Compound, Space group, Case, Method, Remark, Result
amorphous In-Ga-Zn oxide (In:Ga:Zn = 2:3:1), -, "Ga atom (bonded to 4 O at 1.86 to 1.90 Å), defect-free, quenched sample 5", r2SCAN, "such values missed their lab check; a learned potential made the glass; the sign means little, as η is near 1", quadrupole coupling C_Q of ⁷¹Ga -13.4 MHz; field-gradient asymmetry η 0.98
substitutional Mn on Al sites at the RuAl(110)/3C-SiC(111) interface (Si-terminated SiC), -, "areal solute density 1/1.64 nm⁻², commensurate 13:20 surface cells, θ = 16.1°, ε(SiC) = 0.8%, -1.3%", r2SCAN, "this method missed its lab check; an idealized interface, with no sites tried inside the SiC", Rice-Wang change in the work of separation per solute atom (negative if embrittling) (solute on the RuAl fracture surface) -0.03 eV; change in the work of separation per area (solute on the RuAl fracture surface) 0.00 J/m²
WO3, "P2_1/c, monoclinic", Bi_W center, HSE06, -, "distance from the Bi atom to its nearest neighbour, O (charge -3) 2.15 Å; displacement of the Bi atom from the lattice site (charge -3) 0.09 Å"
acid hydrolysis of the Si–N bond in the silicon nitride cluster model SiF3-NHSiH3 by H3O⁺ in aqueous solution, -, "2 extra explicit H2O, [etchant] = 1 M, associative pathway", ωB97M-V/SMD//B3LYP-D4, this method missed its lab check; ωB97M-V's Si-N barriers are far below those from measured etch rates, gas-phase electronic part of the Gibbs energy barrier at 25 °C 7.4 kJ/mol; continuum solvation part of the Gibbs energy barrier at 25 °C -6.9 kJ/mol; zero-point part of the Gibbs energy barrier at 25 °C 6.9 kJ/mol; thermal enthalpy part of the Gibbs energy barrier at 25 °C 0.9 kJ/mol; entropic (-TΔS) part of the Gibbs energy barrier at 25 °C 45.3 kJ/mol
zinc blende AlN co-doped with 16.7% Be and 16.7% Ge on the cation sites, -, "stress-free, Al32Be8Ge8N48 SQS supercell, one configuration", r2SCAN+rVV10, not checked against measurements, energy relative to the wurtzite phase 8.4 meV per formula unit
low-cristobalite SiO2 (101) facet terminated by single silanols at 4.9/nm², -, "V atom (in Cl3HOV; bonded to O and 3 Cl, and to O of the surface) of the adsorbed product of the step O-H* + VOCl3 → O-VCl3(OH)*, θ = 0.61 nm⁻²", HSE06 ΔSCF on r2SCAN+rVV10 geometries, "not checked against measurements; the product may have lower forms; less sure, as electrons probably drifted into a level that the hole pulls down; less sure for a transition metal in a compound", core-level V 2p3/2 binding-energy shift (relative to V bonded to O and 3 Cl in gaseous VOCl3) -0.25 eV
polar orthorhombic (Pca21) Hf0.25Zr0.75O2 with Ti on 3.12% of the cation sites, -, "0 GPa, Zr24Hf7TiO64 quasirandom supercell, single configuration, single domain, 1-axis on the long axis, 3-axis on the polarization vector as defined from cubic fluorite", r2SCAN+rVV10, not checked against measurements, piezoelectric constant e33 -1.76 C/m²; piezoelectric constant e31 -2.09 C/m²; piezoelectric constant e32 -2.03 C/m²; piezoelectric constant e15 -0.35 C/m²; piezoelectric constant e24 0.70 C/m²
amorphous In-Ga-Zn oxide (In:Ga:Zn = 2:1:3), -, "O atom (neighbours Ga at 1.90 Å (which has 4 O), Zn at 2.04 Å (4 O), Zn at 2.19 Å (4 O), In at 2.21 Å (5 O); 2.19 Å from the defect) at an O vacancy (charge 0; the missing O was bonded to 3 In and 1 Zn; nearest metals In at 2.2 Å, In at 2.3 Å, Zn at 2.4 Å, Zn at 3.2 Å and Zn at 3.2 Å)", HSE06 on r2SCAN geometries, such values missed their lab check; a learned potential made the glass; it may ionize in a larger cell; includes a lasting rearrangement of the glass, quadrupole coupling C_Q of ¹⁷O -2.55 MHz; field-gradient asymmetry η 0.86
a Si vacancy near the interface of SiO2 on relaxed Si0.5Ge0.5(001), -, "8.9 Å into the Si0.5Ge0.5 from interface 2, at a site bonded to 2 Ge + 2 Si", HSE06, one site in one model; this method missed its lab check, isotropic Si-29 hyperfine coupling of the atom with the most spin (charge state +1) -310.6 MHz
4H-SiC, "P6_3mc, hexagonal", "H_i–Ti_Si complex, 4H polytype, charge 0, spin 1/2, on the quasi-cubic site of Si, about Cs symmetry, nucleus: C with 3 Si at 1.84 Å and 1 Ti at 2.09 Å, 2.09 Å from the atom with the most spin", HSE06, this charge is never the stable one, isotropic ¹³C hyperfine coupling a -9.54 MHz; axial ¹³C hyperfine coupling b (A∥ = a + 2b) 2.43 MHz; net spin on the atom (in its Voronoi cell) 0.023 electrons; net s spin on the atom (in its PAW sphere) -0.001 electrons; net p spin on the atom (in its PAW sphere) 0.004 electrons
reaction Ti(CH3)2Cp2* → Ti(CH3)2(Cp)* + (Cp)* on Si-terminated C49-TiSi2(021) (axes a < c < b), -, -, r2SCAN+rVV10//rev-vdW-DF2, "the same calculation in rev-vdW-DF2 missed its lab check; the path may rise further; the barrier may be far too high, as the path may not begin at the reactant's lowest pose; only an estimate, as no saddle converged", activation barrier from the adsorbed reactant 1.53 eV; energy of the transition state relative to the gas-phase reactant 0.11 eV
a-InGaZnO (In:Ga:Zn = 10:1:1), -, "O atom (bonded to 3 In and 1 Ga at 1.99 to 2.48 Å), pristine structure from quench run 6", r2SCAN, "such values missed their lab check; a learned potential made the glass; the sign means little, as η is near 1", quadrupole coupling C_Q of ¹⁷O -3.01 MHz; field-gradient asymmetry η 0.98
a-In-Zn-O (cation ratio In:Zn = 5:1), -, "O atom (bonded to 2 In and 2 Zn; 3.73 Å from the defect) at interstitial H (charge -1; as a hydroxyl; nearest metals Zn at 2.5 Å, In at 2.6 Å, In at 2.9 Å, In at 2.9 Å and In at 3.0 Å)", LAK on r2SCAN geometries, "such values missed their lab check; a learned potential made the glass; it may ionize in a larger cell; metals trap two of the electrons, and in HSE06 such forms are almost never as stable as charge +1", quadrupole coupling C_Q of ¹⁷O 2.34 MHz
amorphous Al2O3 on an amorphous In3GaZn2O8 substrate, -, added F atom (bonded to 1 Al at 1.80 Å and 1 In at 2.12 Å with an angle of 128°; 0.8 Å into the amorphous In3GaZn2O8 from the interface) at an O vacancy with added 2 F (charge 0; 0.7 Å into the amorphous In3GaZn2O8 from the interface) in a stack, r2SCAN ΔSCF on HSE06 geometries, atoms' shifts narrowly missed their lab check; one small model of the interface, "core-level F 1s binding energy (from the valence band maximum of amorphous In3GaZn2O8, calibrated to one measured line) 683.69 eV"
transition state of the gas-phase ligand metathesis of SiH(CH2CH3)2(CH3) with Zn(C2H5)2 yielding SiH(CH2CH3)3 and Zn(C2H5)(CH3), -, on the singlet surface, ωB97X-D3(BJ), -, Si-C distance (breaking bond) 2.15 Å; Si-C Mayer bond order (breaking bond) 0.64; Zn-C distance (breaking bond) 2.13 Å; Zn-C Mayer bond order (breaking bond) 0.51; Si-C distance (forming bond) 2.20 Å; Si-C Mayer bond order (forming bond) 0.58
the reaction SiH4* + F* → SiH3* + HF* on Mo(321) precovered with 10.8 F per nm², -, 1.11 nm² cell, optB88-vdW//rev-vdW-DF2, "the same calculation in rev-vdW-DF2 missed its lab check on clean surfaces' barriers; the layer rearranges into a higher form than its reference, and a lower one may exist; an adsorbed state may be short-lived; it may split as it lands", activation barrier from the separately adsorbed reactants 1.42 eV
monoclinic HfO2, P21/c, "La on Hf's site next to interstitial Cu, charge +1, spin 1/2, about C1 symmetry, nucleus: Hf with 7 O at 2.06 to 2.21 Å and 1 Cu at 2.56 Å, 2.56 Å from the atom with the most spin", DD-PBE0 on HSE06 geometries, -, net spin on the atom (in its Voronoi cell) -0.005 electrons
"freestanding ZrO2 membrane with (-111) faces and 6 cation layers, derived from the monoclinic P21/c polymorph", -, "H2O-covered faces (2 per face), doped with 2 La on Zr sites and 1 O vacancy per 44 Å² cell, dopants in the topmost cation layer", one-shot HSE06 on r2SCAN+rVV10 orbitals and geometries, the same calculation in r2SCAN+rVV10 missed its lab check; includes a lasting rearrangement of the host, segregation energy from the film's middle (negative if favorable) -1.158 eV per La
bare Cu(111) surface, -, "C atom (bonded to 3 H and N; one of 2 alike) of intact adsorbed SiH3(NMe2), θ = 1.14 nm⁻²", r2SCAN ΔSCF on r2SCAN+rVV10 geometries, not checked against measurements, "core-level C 1s binding-energy shift (relative to C bonded to 3 H and N in gaseous SiH3(NMe2), after adding the adsorbate-free surface's work function) -0.99 eV; initial-state part of the C 1s shift (relative to C bonded to 3 H and N in gaseous SiH3(NMe2), after adding the adsorbate-free surface's work function) 1.24 eV; final-state (screening) part of the C 1s shift (relative to C bonded to 3 H and N in gaseous SiH3(NMe2), after adding the adsorbate-free surface's work function) -2.23 eV"
S solute at the Σ9 (114)[1-10] STGB in fcc Ir, -, "at interstitial sites, 0.8 atoms nm⁻² of solute", LAK + Landauer transport, the same calculation in r2SCAN missed its lab check on pure metals' clean boundaries; a lower structure may exist; may not be converged, specific resistance added to the clean boundary's 0.035 fΩ m²; specific resistance 0.605 fΩ m²; mean electron reflection probability 54.9 %; Landauer conductance per area 0.9076 ×10¹⁵ S/m²
the reaction SiF2CH3* → SiFCH3* + F* on Co/Si-terminated CoSi2(110), -, -, rev-vdW-DF2, -, Si-F distance in the transition state (breaking bond) 2.64 Å; magnitude of the transition state's imaginary frequency (rigid slab) 41 cm-1; net Bader charge on the adsorbate in the transition state -0.47 e; zero-point correction to the forward barrier -0.04 eV
Cl replacing Cu at the (211) twin in θ CuAl2, -, "replacing Cu at the most compressed boundary site, coverage of one solute atom per 0.74 nm²", r2SCAN, not checked against measurements; may depend strongly on the coverage, "segregation energy from its most stable form, off the lattice sites beside an empty Cu site, in bulk CuAl2 (negative if bound) 0.02 eV"
"fully NH-covered TiN(111), with NH on the N sites that continue the bulk lattice", -, "O atom (bonded to C and Al; accepting an H bond from N) of intact adsorbed AlMe2(OiPr), θ = 1.08 nm⁻²", r2SCAN+rVV10, an idealized termination, bond length O-C 1.41 Å; bond length O-Al 1.77 Å; hydrogen-bond length from H to its acceptor (accepted from N) 1.70 Å; height above the adsorbate-free surface's top heavy atom 2.4 Å
"BAs:O (F-43m, N_O = 5.7×10²⁰ cm⁻³, 1.56% of As sites)", -, "periodic dopants (q = 0, site sym. mm2), undoped r2SCAN cell, w/o SOC", TASK on r2SCAN geometries, "not checked against measurements; another form is close in energy, and other methods may prefer it; other states lie between the host-like edges", calculated change in the band gap on doping (between the host-like band edges) 0.059 eV
HfZrO4, "Cmmm, orthorhombic", Be_Hf center, HSE06, the host's gap may be too narrow, transition level above valence band (+2/+1) 1.12 eV; transition level below conduction band (+2/+1) 4.24 eV
a Si dangling bond (backed by two Si and one O) near the interface of Al2O3 on Si(001), -, "0.6 Å into the Si from interface 2, the lower (001) face of Si against Al2O3, total charge 0, reaction: Si• + HCl → Si-Cl + H", r2SCAN+rVV10, "one path at one site in one model; the released atom ends up bonded, not free; an end point may not be fully relaxed; the path dips below its end; not checked against measurements", energy of the final state relative to the neutral dangling bond alone and HCl in the gas -0.84 eV
polar o-Hf0.5Zr0.5O2 co-doped with cation-site Gd (12.5%) and anion-site F (6.25%), -, "at zero stress, one Hf14Zr14Gd4O60F4 SQS realization, spatially uniform switching, roles of polar and spacer layers exchanged", r2SCAN, the same calculation in r2SCAN+rVV10 missed its lab check; real films switch at far lower fields, intrinsic coercive field from the path's steepest slope (forward) 13.8 MV/cm; intrinsic coercive field from the path's steepest slope (backward) 6.8 MV/cm
rutile GeO2, "P4_2/mnm, tetragonal", "Mo_Ge center, net magnetization 1 μB (q = +1), 2 μB (q = 0)", r2SCAN, such values missed their lab check, emission width at 0 K (hole capture at charge 0) 0.59 eV
bare MgO(100), -, "ordered monolayer of the phosphonic acid C8H19O3P (R-PO(OH)2 → RPO3H* + H*, R = octyl, H* on a surface anion), 3.79 molecules per nm², 1 per cell", optB88-vdW on rev-vdW-DF2 geometries, not checked against measurements, "reaction energy per molecule (from the uncoated surface and the gas, negative if favourable) -3.20 eV"
gaseous Nb(OEt)5, -, name: pentaethoxoniobium, G0W0@ωB97X-D3(BJ)//ωB97X-D3(BJ), not checked against measurements, "binding energy of occupied level 7 (counted from the highest, with levels of like energy grouped) 11.4 eV; binding energy of occupied level 8 (counted from the highest, with levels of like energy grouped) 13.0 eV; binding energy of occupied level 9 (counted from the highest, with levels of like energy grouped) 13.3 eV; binding energy of occupied level 10 (counted from the highest, with levels of like energy grouped) 13.5 eV; binding energy of occupied level 11 (counted from the highest, with levels of like energy grouped) 14.0 eV; binding energy of occupied level 12 (counted from the highest, with levels of like energy grouped) 14.3 eV"
monoclinic ZrO2, "P2_1/c, monoclinic", "O_i–Ge_Zr complex, charge +1, C1 symmetry, local vibrational mode: the only one, mainly a stretch of O-O", r2SCAN, "its lab check passed, but had no case like this", isotope shift of the harmonic wavenumber (¹⁸O in place of ¹⁶O at the defect's O) -31.6 cm-1; isotope shift of the harmonic wavenumber (¹⁸O in place of ¹⁶O at an O 1.34 Å from the defect's O) -29.8 cm-1
bare (111) surface of cubic bixbyite In2O3, -, "etch step *In + *OH + HCl(g) → *In-Cl + H2O(g) (HCl turning OH into H2O; once the site has reacted with 1 HCl), simulation box with 1.78 nm² in-plane area", HSE06-D3(BJ)//r2SCAN+rVV10, -, "calculated gap of the thin slab with its surface states (before the step) 2.38 eV; highest occupied level of the slab (before the step, relative to vacuum) -7.20 eV; lowest unoccupied level of the slab (before the step, relative to vacuum) -4.82 eV; calculated gap of the thin slab with its surface states (after the step, with any gaseous product gone) 2.40 eV; highest occupied level of the slab (after the step, with any gaseous product gone, relative to vacuum) -7.48 eV; lowest unoccupied level of the slab (after the step, with any gaseous product gone, relative to vacuum) -5.07 eV"